Simulation summary

Task: estimate the HSE06 result for sulfur substituting for antimony in Al$_{4}$As$_{3}$Sb in I2$_{1}$2$_{1}$2$_{1}$, orthorhombic (1/4 substitution).
Answer: calculated width of the largest electronic gap close to E$_{F}$ 1.499 eV and calculated gap between the highest occupied and lowest unoccupied levels 0.000 eV

Experimentally, undoped Ag2MnSnS4 (monoclinic) has a band gap of 2.0 eV.
Task: estimate the HSE12s result for bismuth substituting for tin in Ag$_{2}$MnSnS$_{4}$ in I$\bar{4}$, tetragonal (1/4 substitution).
Answer: calculated width of the largest electronic gap close to E$_{F}$ 0.879 eV, calculated gap between the highest occupied and lowest unoccupied levels 0.486 eV, total spin magnetic moment of the cell 1 Bohr magnetons and maximum spin magnetic moment on a single atom 4.499 Bohr magnetons